Calculated properties

- CuIn2Se3Br [P1]: r2SCAN with spin-orbit coupling proportion of conduction band edge spin polarization along one axis, r2SCAN meta-GGA 78 %, r2SCAN spin splitting at the conduction band minimum 1 meV, r2SCAN share of the spin texture along one axis near the VBM 89 %, VBM spin splitting (r2SCAN) 14 meV, αR (CBM, r2SCAN) 0.19 eV Å
- AlIn2AsTe3 [Pm, No. 6]: r2SCAN with spin-orbit coupling proportion of conduction band edge spin polarization along one axis, r2SCAN meta-GGA 96 %, r2SCAN spin splitting at the conduction band minimum 8 meV, r2SCAN share of the spin texture along one axis near the VBM 76 %, VBM spin splitting (r2SCAN) 25 meV, αR (CBM, r2SCAN) 0.54 eV Å
- Pb3TlSe3F [P3m1, No. 156]: r2SCAN with spin-orbit coupling proportion of conduction band edge spin polarization along one axis, r2SCAN meta-GGA 50 %, valley splitting Δv of the valence band edge at the r²SCAN level 0.000 meV
- defect chalcopyrite cadmium indium telluride [I-4, No. 82]: r2SCAN with spin-orbit coupling proportion of conduction band edge spin polarization along one axis, r2SCAN meta-GGA 50 %, r2SCAN spin splitting at the conduction band minimum 2 meV, VBM spin splitting (r2SCAN) 2 meV, spin-orbit split-off energy ΔSO (r2SCAN) 0.802 eV, αR (CBM, r2SCAN) 0.22 eV Å
- HfRb3SbS2 [Cm, No. 8]: r2SCAN with spin-orbit coupling proportion of conduction band edge spin polarization along one axis, r2SCAN meta-GGA 100 %, r2SCAN spin splitting at the conduction band minimum 27 meV, r2SCAN share of the spin texture along one axis near the VBM 100 %, VBM spin splitting (r2SCAN) 45 meV, αR (CBM, r2SCAN) 0.85 eV Å